{"compound": "Rb2Mn2C12O12·2H2O", "space_group": "P21/c", "method": "a learned potential, on slabs that it relaxed and DFT didn't", "mean surface energy of the equilibrium shape, from slabs that a learned potential relaxed and DFT didn't [J/m²]": 0.48, "share of the equilibrium shape on its main form of face, from slabs that a learned potential relaxed and DFT didn't [%]": 33, "flatness of the equilibrium shape, from slabs that a learned potential relaxed and DFT didn't": 1.35, "elongation of the equilibrium shape, from slabs that a learned potential relaxed and DFT didn't": 1.34, "sphericity of the equilibrium shape, from slabs that a learned potential relaxed and DFT didn't": 0.86}
{"compound": "EuGd₂BeO₅", "space_group": "P2₁/c, #14", "method": "a learned potential, on slabs that it relaxed and DFT didn't", "mean surface energy of the equilibrium shape, from slabs that a learned potential relaxed and DFT didn't [J/m²]": 1.37, "share of the equilibrium shape on its main form of face, from slabs that a learned potential relaxed and DFT didn't [%]": 21, "flatness of the equilibrium shape, from slabs that a learned potential relaxed and DFT didn't": 1.14, "elongation of the equilibrium shape, from slabs that a learned potential relaxed and DFT didn't": 1.016, "sphericity of the equilibrium shape, from slabs that a learned potential relaxed and DFT didn't": 0.94}
{"compound": "Zn₃Al₂Se₆", "space_group": "C2, #5", "method": "a learned potential, on slabs that it relaxed and DFT didn't", "mean surface energy of the equilibrium shape, from slabs that a learned potential relaxed and DFT didn't [J/m²]": 0.69, "share of the equilibrium shape on its main form of face, from slabs that a learned potential relaxed and DFT didn't [%]": 20, "flatness of the equilibrium shape, from slabs that a learned potential relaxed and DFT didn't": 1.28, "elongation of the equilibrium shape, from slabs that a learned potential relaxed and DFT didn't": 1.03, "sphericity of the equilibrium shape, from slabs that a learned potential relaxed and DFT didn't": 0.937}
{"compound": "CaRe₂O₈", "space_group": "P3̄m1, #164", "system": "face: (0 0 1)", "method": "a learned potential, on slabs that it relaxed and DFT didn't", "mean surface energy of the equilibrium shape, from slabs that a learned potential relaxed and DFT didn't [J/m²]": 0.28, "share of the equilibrium shape on its main form of face, from slabs that a learned potential relaxed and DFT didn't [%]": 42, "flatness of the equilibrium shape, from slabs that a learned potential relaxed and DFT didn't": 2.31, "elongation of the equilibrium shape, from slabs that a learned potential relaxed and DFT didn't": 1, "sphericity of the equilibrium shape, from slabs that a learned potential relaxed and DFT didn't": 0.80, "share of the equilibrium shape on {001}, from slabs that a learned potential relaxed and DFT didn't [%]": 36.9}
{"compound": "HoCoSi₂", "space_group": "Cmcm, #63", "system": "face: (0 1 0)", "method": "a learned potential, on slabs that it relaxed and DFT didn't", "mean surface energy of the equilibrium shape, from slabs that a learned potential relaxed and DFT didn't [J/m²]": 1.77, "share of the equilibrium shape on its main form of face, from slabs that a learned potential relaxed and DFT didn't [%]": 33, "flatness of the equilibrium shape, from slabs that a learned potential relaxed and DFT didn't": 1.014, "elongation of the equilibrium shape, from slabs that a learned potential relaxed and DFT didn't": 1.13, "sphericity of the equilibrium shape, from slabs that a learned potential relaxed and DFT didn't": 0.96, "share of the equilibrium shape on {010}, from slabs that a learned potential relaxed and DFT didn't [%]": 3}
{"compound": "Zr2O", "space_group": "P312", "method": "a learned potential, on slabs that it relaxed and DFT didn't", "mean surface energy of the equilibrium shape, from slabs that a learned potential relaxed and DFT didn't [J/m²]": 2.02, "share of the equilibrium shape on its main form of face, from slabs that a learned potential relaxed and DFT didn't [%]": 36, "flatness of the equilibrium shape, from slabs that a learned potential relaxed and DFT didn't": 1.026, "elongation of the equilibrium shape, from slabs that a learned potential relaxed and DFT didn't": 1, "sphericity of the equilibrium shape, from slabs that a learned potential relaxed and DFT didn't": 0.95}
{"compound": "InGa₂AlO₆", "space_group": "C2/c, #15", "method": "a learned potential, on slabs that it relaxed and DFT didn't", "mean surface energy of the equilibrium shape, from slabs that a learned potential relaxed and DFT didn't [J/m²]": 1.34, "share of the equilibrium shape on its main form of face, from slabs that a learned potential relaxed and DFT didn't [%]": 28, "flatness of the equilibrium shape, from slabs that a learned potential relaxed and DFT didn't": 1.11, "elongation of the equilibrium shape, from slabs that a learned potential relaxed and DFT didn't": 1.06, "sphericity of the equilibrium shape, from slabs that a learned potential relaxed and DFT didn't": 0.92}
{"compound": "K3InSb2", "space_group": "Ibam", "method": "a learned potential, on slabs that it relaxed and DFT didn't", "mean surface energy of the equilibrium shape, from slabs that a learned potential relaxed and DFT didn't [J/m²]": 0.30, "share of the equilibrium shape on its main form of face, from slabs that a learned potential relaxed and DFT didn't [%]": 49, "flatness of the equilibrium shape, from slabs that a learned potential relaxed and DFT didn't": 1.413, "elongation of the equilibrium shape, from slabs that a learned potential relaxed and DFT didn't": 1.04, "sphericity of the equilibrium shape, from slabs that a learned potential relaxed and DFT didn't": 0.91}
{"compound": "Ca₃PbTi₄O₁₂", "space_group": "Pm, #6", "system": "face: (1 0 -1)", "method": "a learned potential, on slabs that it relaxed and DFT didn't", "mean surface energy of the equilibrium shape, from slabs that a learned potential relaxed and DFT didn't [J/m²]": 1.32, "share of the equilibrium shape on its main form of face, from slabs that a learned potential relaxed and DFT didn't [%]": 17, "flatness of the equilibrium shape, from slabs that a learned potential relaxed and DFT didn't": 1.04, "elongation of the equilibrium shape, from slabs that a learned potential relaxed and DFT didn't": 1.12, "sphericity of the equilibrium shape, from slabs that a learned potential relaxed and DFT didn't": 0.93, "share of the equilibrium shape on {10−1}, from slabs that a learned potential relaxed and DFT didn't [%]": 0.00}
{"compound": "Dy₂Zr₂O₇ pyrochlore", "method": "a learned potential, on slabs that it relaxed and DFT didn't", "mean surface energy of the equilibrium shape, from slabs that a learned potential relaxed and DFT didn't [J/m²]": 1.31, "share of the equilibrium shape on its main form of face, from slabs that a learned potential relaxed and DFT didn't [%]": 100, "flatness of the equilibrium shape, from slabs that a learned potential relaxed and DFT didn't": 1, "elongation of the equilibrium shape, from slabs that a learned potential relaxed and DFT didn't": 1, "sphericity of the equilibrium shape, from slabs that a learned potential relaxed and DFT didn't": 0.927}
{"compound": "BiRu₂O₆", "space_group": "P3̄1m, #162", "method": "a learned potential, on slabs that it relaxed and DFT didn't", "mean surface energy of the equilibrium shape, from slabs that a learned potential relaxed and DFT didn't [J/m²]": 0.84, "share of the equilibrium shape on its main form of face, from slabs that a learned potential relaxed and DFT didn't [%]": 81, "flatness of the equilibrium shape, from slabs that a learned potential relaxed and DFT didn't": 1.54, "elongation of the equilibrium shape, from slabs that a learned potential relaxed and DFT didn't": 1, "sphericity of the equilibrium shape, from slabs that a learned potential relaxed and DFT didn't": 0.88}
{"compound": "Sr2WO5", "space_group": "Pnma", "method": "a learned potential, on slabs that it relaxed and DFT didn't", "mean surface energy of the equilibrium shape, from slabs that a learned potential relaxed and DFT didn't [J/m²]": 0.87, "share of the equilibrium shape on its main form of face, from slabs that a learned potential relaxed and DFT didn't [%]": 38, "flatness of the equilibrium shape, from slabs that a learned potential relaxed and DFT didn't": 1.08, "elongation of the equilibrium shape, from slabs that a learned potential relaxed and DFT didn't": 1.33, "sphericity of the equilibrium shape, from slabs that a learned potential relaxed and DFT didn't": 0.923}